* orthorhombic Cu₂PdSn (Pmn2₁), Pd(Sn)⁰, 32-atom cell, chemical potentials of the pure elements: DFT-PBEsol formation enthalpy 0.40 eV
* WMo3S4Te4 (P-6m2), neutral S vacancy (next to 3 W), 48-atom cell, from the pure elements: BEEF-vdW (remark: doubtful: it includes the strain energy of another functional's geometry) formation enthalpy 3.57 eV
* monoclinic InGa₆P₄As₃ (Cm), V(As)⁰ (site 3 of 3), 42-atom cell, chemical potentials of the pure elements: r2SCAN+D3(BJ) (remark: doubtful) formation enthalpy 3.86 eV
* triclinic ordered Cd₀.₅Zn₀.₅Te (P1), V(Cd)⁰ (site 4 of 4), 32-atom cell, chemical potentials of the pure elements: BEEF-vdW (remark: doubtful: it includes the strain energy of another functional's geometry) formation enthalpy 1.99 eV
* Mg3Ag3Sn (P63/m), neutral Sn vacancy, 28-atom cell, from the pure elements: hybrid DFT (HSE06) (remark: doubtful: it includes the strain energy of another functional's geometry) formation enthalpy 1.20 eV
* cubic CoNiCuSi (F4̄3m), Si(Ni)⁰, 32-atom cell, chemical potentials of the pure elements: r2SCAN+rVV10 formation enthalpy 1.57 eV
* Zr8CO3 (C2/m), neutral Zr vacancy (site 2 of 3), 36-atom cell, from the pure elements: DFT (r2SCAN) formation enthalpy 2.77 eV
* trigonal Hf₂Zr₃N₄ (P3̄m1), V(Zr)⁰ (3-fold site), 36-atom cell, chemical potentials of the pure elements: hybrid DFT (HSE06) (remark: doubtful: it includes the strain energy of another functional's geometry) formation enthalpy 3.77 eV